Q: What does r²SCAN+rVV10 give for ZnK2GeTe4 (I-42m, No. 121)?
A: The valence-band separation E_v1 − E_v2 is 0.00 eV.

Task: estimate the r²SCAN+rVV10 result for C3H8ClNO2 (P2_1/c, No. 14).
Answer: valence-band separation E_v1 − E_v2 0.03 eV

Q: What does r²SCAN+rVV10 give for AlAgTl2Cl6 (P-3m1, No. 164)?
A: The valence-band separation E_v1 − E_v2 is 0.00 eV.

Q: What does DFT (r2SCAN) give for RbHSO4 (Pc, No. 7)?
A: The valence-band separation E_v1 − E_v2 is 0.00 eV.

Q: What does r²SCAN+rVV10 give for RbCs2OF (Cmcm, No. 63)?
A: The valence-band separation E_v1 − E_v2 is 0.00 eV.

Task: estimate the DFT (r2SCAN) result for Sr6ScGaB6O18 (R-3, No. 148).
Answer: valence-band separation E_v1 − E_v2 0.00 eV

Q: What does r²SCAN+rVV10 give for Ba2HOI (C2/m, No. 12)?
A: The valence-band separation E_v1 − E_v2 is 0.13 eV.

Task: estimate the DFT (r2SCAN) result for PaCsB2O6 (Pmn2_1, No. 31).
Answer: valence-band separation E_v1 − E_v2 0.00 eV

Q: What does DFT (r2SCAN) give for BiPtO3 (P21/m)?
A: The valence-band separation E_v1 − E_v2 is 0.23 eV.

Task: estimate the r²SCAN+rVV10 result for C6H6N4S4 (C2/c).
Answer: valence-band separation E_v1 − E_v2 0.00 eV

Task: estimate the DFT (r2SCAN) result for AlInSr2S5 (Cmc2_1, No. 36).
Answer: valence-band separation E_v1 − E_v2 0.00 eV

Q: What does r²SCAN+rVV10 give for HgCu2Cs2Cl6 (C2/m, No. 12)?
A: The valence-band separation E_v1 − E_v2 is 0.06 eV.

Q: What does DFT (r2SCAN) give for HfU3Rb2O12 (R-3m, No. 166)?
A: The valence-band separation E_v1 − E_v2 is 0.10 eV.

Task: estimate the DFT (r2SCAN) result for Ca3N2 (Ia-3).
Answer: valence-band separation E_v1 − E_v2 0.00 eV

Q: What does r²SCAN+rVV10 give for AcYLi2Te4 (P2/m, No. 10)?
A: The valence-band separation E_v1 − E_v2 is 0.11 eV.

Task: estimate the r²SCAN+rVV10 result for CsSmSiS4 (P212121).
Answer: valence-band separation E_v1 − E_v2 0.00 eV

Q: What does DFT (r2SCAN) give for Cs2B6H6 (Fm-3m, No. 225)?
A: The valence-band separation E_v1 − E_v2 is 0.00 eV.

Q: What does r²SCAN+rVV10 give for YbI2 (P-3m1)?
A: The valence-band separation E_v1 − E_v2 is 0.00 eV.

Q: What does DFT (r2SCAN) give for CsNa2Ca2F7 (I4/mmm)?
A: The valence-band separation E_v1 − E_v2 is 0.00 eV.

Q: What does r²SCAN+rVV10 give for BaSnS3 (C2/c)?
A: The valence-band separation E_v1 − E_v2 is 0.07 eV.

Task: estimate the r²SCAN+rVV10 result for Bi2MgCaK2 (P-4m2, No. 115).
Answer: valence-band separation E_v1 − E_v2 0.00 eV

Task: estimate the r²SCAN+rVV10 result for C2PCl9 (R-3m, No. 166).
Answer: valence-band separation E_v1 − E_v2 0.07 eV

Q: What does DFT (r2SCAN) give for Ba2Mg12Ge7 (P-3)?
A: The valence-band separation E_v1 − E_v2 is 0.05 eV.

Q: What does r²SCAN+rVV10 give for Cs2LuScS4 (P-3m1)?
A: The valence-band separation E_v1 − E_v2 is 0.00 eV.